SOGGA11 gives WPt$_2$Ni (I4/mmm) a density of states within about 0.2 eV of the Fermi level of 0.683 states/eV per atom, a mean Fermi velocity of 3.452 10⁵ m/s, a Drude plasma energy (mean over directions) of 4.122 eV, a Drude plasma energy (in the basal plane) of 4.511 eV, a Drude plasma energy (along c) of 3.208 eV and a resistivity times mean free path, ρλ (mean over directions) of 11.85 10⁻¹⁶ Ω m².
DFT (PBEsol) gives YAgAu$_2$ (I4/mmm) a density of states within about 0.2 eV of the Fermi level of 0.488 states/eV per atom, a mean Fermi velocity of 7.478 10⁵ m/s, a shear modulus (Hill average) of 17.00 GPa, a Young's modulus (Hill average) of 48.50 GPa, a Drude plasma energy (mean over directions) of 6.553 eV and a resistivity times mean free path, ρλ (mean over directions) of 9.582 10⁻¹⁶ Ω m².
r2SCAN+D3(BJ)-ATM predicts that Zn2Al (Cmmm) has a density of states within about 0.2 eV of the Fermi level of 0.270 states/eV per atom.
r2SCAN meta-GGA predicts that V$_3$Zn (Cmmm) has a density of states within about 0.2 eV of the Fermi level of 0.957 states/eV per atom, a mean Fermi velocity of 3.257 10⁵ m/s, a Drude plasma energy (mean over directions) of 5.202 eV and a resistivity times mean free path, ρλ (mean over directions) of 7.946 10⁻¹⁶ Ω m².